Computed values

PW91 run on MgTe, (110) thin film, t ≈ 12 Å, outermost Te atoms replaced with S finished: EA = 3.73 eV